- HBr on a-SiO2 with 2.1 OSiMe3 and 2.1 OH per nm², adsorbed without dissociation, 0.69/nm²: RPBE-D3//r2SCAN+rVV10 (remark: not checked against measurements; one small patch, and a learned potential made the glass; the surface is metastable, as it has a lower form) adsorption energy (negative if bound) -0.36 eV
- acetic acid adsorbed on β-Si3N4(0001) with 6.0 F and 6.0 NH per nm², coverage 0.67 per nm², intact: ωB97M-V//r2SCAN+rVV10 (remark: not checked against measurements) adsorption energy (negative if bound) -0.67 eV
- Mo(C6H6)2(ads) on hex. MoSi2(10-11) (Si-term.): r2SCAN+rVV10//rev-vdW-DF2 (remark: the same calculation in rev-vdW-DF2 missed its lab check) adsorption energy E_ads (negative = bound) -1.40 eV, formation energy, ΔE_form, using solid Mo, CH4 gas and H2 gas as references 14.62 eV
- BCl3 on Si0.5Ge0.5(100)-(2×1):H, one H on every dimer atom, adsorbed without dissociation, 0.82/nm²: ωB97M-V//r2SCAN+rVV10 (remark: not checked against measurements; one random arrangement of the alloy) adsorption energy (negative if bound) -0.36 eV
- O2 adsorbed on Ru(10-11): optB88-vdW//rev-vdW-DF2 (remark: the same calculation in rev-vdW-DF2 missed its lab check; some starts fell apart, so it may be short-lived) adsorption energy E_ads (negative = bound) -2.47 eV, E_f (vs. H2O(g), H2(g)) 2.30 eV
- cyclo[CH2CH2CH2CHCH] adsorbed on Al/Ir-terminated IrAl(110): rev-vdW-DF2 (remark: this method missed its lab check) adsorption energy E_ads (negative = bound) -1.40 eV, E_f (vs. CH4(g), H2(g)) 3.40 eV
- adsorbed XeF2 on hydroxylated hexagonal-phase La2O3(0001) with a hydroxyl density of 10.0 OH nm⁻², adsorbed without dissociation, 0.83/nm²: r2SCAN+rVV10 (remark: not checked against measurements; one of several forms of this termination; the surface is metastable, as it has a lower form; at best metastable, as a reacted form is lower in r2SCAN+rVV10) adsorption energy (negative if bound) -0.48 eV
- aniline adsorbed on hydroxylated monoclinic HfO2(001), with 7.6 bridging OH per nm², coverage 0.95 per nm², intact: ωB97M-V//r2SCAN+rVV10 (remark: not checked against measurements) adsorption energy (negative if bound) -1.35 eV
- cyclo[CH(CH2CH3)CH2CH2CH2CH2] adsorbed on Al/Ni-terminated NiAl(110): rev-vdW-DF2 (remark: this method missed its lab check) adsorption energy E_ads (negative = bound) -0.55 eV, E_f (vs. CH4(g), H2(g)) 4.08 eV
- CH4 adsorbed on H-terminated Ge(100)-(2×1) with one H per dimer atom, adsorbed without dissociation, 0.78/nm²: ωB97M-V//r2SCAN+rVV10 (remark: not checked against measurements) adsorption energy (negative if bound) -0.17 eV
- freestanding WSe2 monolayer with adsorbed RuO4, adsorbed without dissociation, 0.66/nm²: rev-vdW-DF2//r2SCAN+rVV10 (remark: not checked against measurements; the gap nearly closes, so it's sensitive to the cell and method) adsorption energy (negative if bound) -0.40 eV
- HCl adsorbed on the clean Pt(111) surface, adsorbed without dissociation, 0.94/nm²: rev-vdW-DF2 (remark: the same calculation in r2SCAN+rVV10 missed its lab check; at best metastable, as a reacted form is lower in r2SCAN+rVV10) adsorption energy (negative if bound) -0.26 eV
- AlMe3 adsorbed on bare tetragonal W2N(001), of the β-Mo2N type, adsorbed without dissociation, 0.68/nm²: rev-vdW-DF2 (remark: the same calculation in r2SCAN+rVV10 missed its lab check; counts from the monomer, though the vapour can be largely dimers; the surface is metastable, as it has a lower form) adsorption energy (negative if bound) -2.66 eV
- HfCl4 adsorbed on bare tetragonal SrTiO3(001), TiO2-ended, coverage 0.83 per nm², intact: RPBE-D3//r2SCAN+rVV10 (remark: not checked against measurements; the real surface's reconstruction is left out) adsorption energy (negative if bound) -3.98 eV
- CF2 adsorbed on bare Ir(111), coverage 0.98 per nm², intact: r2SCAN+rVV10 (remark: this method missed its lab check) adsorption energy (negative if bound) -2.96 eV
- MoO2I2 adsorbed on H-precovered Mo(110) with 10.7 H atoms per nm², supercell area of 1.12 nm²: RPBE//rev-vdW-DF2 (remark: the same calculation in rev-vdW-DF2 missed its lab check on clean surfaces; it may split as it lands) adsorption energy E_ads (negative = bound) -2.11 eV, shift in adsorption energy vs. the clean surface (positive if weaker) 1.90 eV
- CO2 adsorbed on Cl-terminated Si(100)-(2×1) with one Cl per dimer atom, adsorbed without dissociation, 0.85/nm²: r2SCAN+rVV10 (remark: not checked against measurements) adsorption energy (negative if bound) -0.15 eV
- Si2Cl6 adsorbed on hydroxylated α-Al2O3(0001), with 15.3 bridging OH per nm², coverage 0.73 per nm², intact: RPBE-D3//r2SCAN+rVV10 (remark: not checked against measurements; partly dissociated, with a bond stretched by over 18%; a bond of the surface opens) adsorption energy (negative if bound) -0.71 eV
- (CH3)3CNH2 adspecies on the Si termination of Mo5Si3(110): optB88-vdW//rev-vdW-DF2 (remark: the same calculation in rev-vdW-DF2 missed its lab check) adsorption energy E_ads (negative = bound) -1.11 eV, formation energy relative to CH4(g), NH3(g) and H2(g) 1.49 eV
- AlI/Cu(111) adsorption system: rev-vdW-DF2 (remark: this method missed its lab check) adsorption energy E_ads (negative = bound) -2.22 eV, formation energy, ΔE_form, using solid Al, HI gas and H2 gas as references -1.72 eV
- Hacac adsorbed on Al/Rh-terminated RhAl(110), Hacac: acetylacetone (enol): RPBE//rev-vdW-DF2 (remark: the same calculation in rev-vdW-DF2 missed its lab check) adsorption energy E_ads (negative = bound) 0.55 eV, formation energy relative to CH4(g), H2O(g) and H2(g) 6.66 eV
- H2O on wurtzite ZnO(0001) fluorinated with 5.6 nm⁻² bridging F, adsorbed without dissociation, 0.92/nm²: r2SCAN+rVV10 (remark: not checked against measurements; the slab has an unscreened polarization field; a bond of the surface opens) adsorption energy (negative if bound) -1.15 eV
- TiCl3 adsorbed on Si-terminated C49-TiSi2(021) (axes a < c < b): RPBE//rev-vdW-DF2 (remark: the same calculation in rev-vdW-DF2 missed its lab check; the surface itself rearranges) adsorption energy E_ads (negative = bound) -0.90 eV, formation energy, ΔE_form, using solid Ti, HCl gas and H2 gas as references -3.73 eV
- atomic Cl on the hydroxylated monoclinic ZrO2(001) surface carrying 7.5 bridging OH groups per nm², θ = 0.93 nm⁻²: ωB97M-V//r2SCAN+rVV10 (remark: not checked against measurements) adsorption energy (negative if bound) -0.95 eV, energy of adsorption from half an isolated Cl2 molecule 0.30 eV
- HF adsorbed on fluorinated β-Ga2O3(010) with 2.9 terminal and 8.7 bridging F per nm², adsorbed without dissociation, 0.73/nm²: ωB97M-V//r2SCAN+rVV10 (remark: not checked against measurements; the surface is metastable, as it has a lower form) adsorption energy (negative if bound) -1.22 eV
- SiBr3Cl surface species on an WSi2(112) slab (tetragonal, Si-terminated): r2SCAN+rVV10//rev-vdW-DF2 (remark: the same calculation in rev-vdW-DF2 missed its lab check) adsorption energy E_ads (negative = bound) -0.53 eV, formation energy referenced to gas-phase HCl, SiH4, HBr and H2 -3.71 eV
- NEt3 adsorbed on bare TiN(100), coverage 0.86 per nm², intact: vdW-DF2 (remark: the same calculation in r2SCAN+rVV10 missed its lab check) adsorption energy (negative if bound) -0.75 eV
- TaCl5 adsorbed on the clean Co(0001) surface, adsorbed without dissociation, 1.19/nm²: rev-vdW-DF2 (remark: the same calculation in r2SCAN+rVV10 missed its lab check) adsorption energy (negative if bound) -2.71 eV
- SiH3Cl adspecies on the Si termination of NiSi2(111): optB88-vdW//rev-vdW-DF2 (remark: the same calculation in rev-vdW-DF2 missed its lab check) adsorption energy E_ads (negative = bound) -0.36 eV, formation energy relative to SiH4(g), HCl(g) and H2(g) -1.15 eV
- surface-bound O2 on IrSi (011) in the b < a < c axis setting, Si-terminated: RPBE//rev-vdW-DF2 (remark: the same calculation in rev-vdW-DF2 missed its lab check; some starts fell apart, so it may be short-lived) adsorption energy E_ads (negative = bound) -1.66 eV, E_f (vs. H2O(g), H2(g)) 3.06 eV
- Mo(CO)6 on a (2×1)-O overlayer at threefold hollows on W(110), θ_O = 1/2 ML, adsorbed without dissociation, 0.88/nm²: rev-vdW-DF2 (remark: not checked against measurements; at best metastable, as a reacted form is lower in r2SCAN+rVV10; a bond of the surface opens) adsorption energy (negative if bound) -1.01 eV
- Ga(NMe2)3 adsorbed on bare bixbyite In2O3(111), coverage 0.56 per nm², intact: r2SCAN+rVV10 (remark: not checked against measurements; the gap nearly closes, so it's sensitive to the cell and method; counts from the monomer, though the vapour can be largely dimers) adsorption energy (negative if bound) -3.56 eV